1. Pd7Cd [Fm-3m]: r2SCAN a-axis lattice constant 7.891 Å, theoretical density 11.59 g cm⁻³, mean nearest-neighbour distance 2.790 Å, min. Cd–1NN distance 2.790 Å, longest center-to-vertex distance in the Cd coordination polyhedron 2.790 Å